DFT results

* monoclinic TaNb$_3$N$_4$ (Pm, No. 6), -1% uniaxial deformation along [010]: r2SCAN DOS near E$_F$ (about ±0.2 eV) 0.272 states/eV per atom
* tetragonal Ru$_2$Co$_2$Zn$_2$SiGe (P$\bar{4}$m2, No. 115), +6.75% shear deformation between [100] and [001]: PBEsol (remark: doubtful) DOS near E$_F$ (about ±0.2 eV) 0.389 states/eV per atom
* orthorhombic Sr$_2$Zr$_2$Se$_3$Te$_3$ (Amm2, No. 38): PBE DOS near E$_F$ (about ±0.2 eV) 0.213 states/eV per atom
* MnPtPdNi (Pmmm): PBE DOS near E$_F$ (about ±0.2 eV) 0.912 states/eV per atom, mean Fermi velocity ⟨v$_F$⟩ 3.264 10⁵ m/s, degree of spin polarisation around E$_F$ 6.53 %, maximum local spin moment 3.427 μ_B
* hexagonal AuPbO$_2$ (P6$_3$/mmc, No. 194), under uniaxial strain of +1.6% in the [0001] direction, other dimensions fixed: PBEsol DOS near E$_F$ (about ±0.2 eV) 0.372 states/eV per atom, strain energy per atom 3.088 meV atom⁻¹, applied uniaxial stress (σ > 0 for tension) 3.271 GPa
* monoclinic Ni$_3$Ag$_3$Sn$_2$ (Pm, No. 6): PBE DOS near E$_F$ (about ±0.2 eV) 0.484 states/eV per atom
* ZrPt3Si4 (Pm), +3% biaxial strain in the (001) plane: WC DOS near E$_F$ (about ±0.2 eV) 0.483 states/eV per atom
* monoclinic ZrSi$_3$Ge$_4$ (Cm, No. 8): PBE+rVV10L DOS near E$_F$ (about ±0.2 eV) 0.228 states/eV per atom
* anti-CdI2-type Ti2O (P-3m1), -4.5% biaxial strain in the (0001) plane: PBE DOS near E$_F$ (about ±0.2 eV) 0.407 states/eV per atom, mean Fermi velocity ⟨v$_F$⟩ 3.534 10⁵ m/s, strain energy per atom 59.05 meV atom⁻¹, mean in-plane stress σ$_∥$ (positive = tensile) -18.13 GPa
* orthorhombic nickel germanide, (001) plane strained biaxially by -3.6%, remaining dimensions unchanged: PBEsol DOS near E$_F$ (about ±0.2 eV) 0.297 states/eV per atom, strain energy per atom 43.82 meV atom⁻¹, mean in-plane stress σ$_∥$ (positive = tensile) -16.16 GPa
* tetragonal Ni$_5$Au$_3$ (I4/mmm, No. 139), (110)-plane biaxial strain: -3%: PBEsol DOS near E$_F$ (about ±0.2 eV) 1.525 states/eV per atom, degree of spin polarisation around E$_F$ -74.40 %, maximum local spin moment 0.641 μ_B
* Ba3WSe6 (Fm-3m): r2SCAN (remark: doubtful) DOS near E$_F$ (about ±0.2 eV) 0.302 states/eV per atom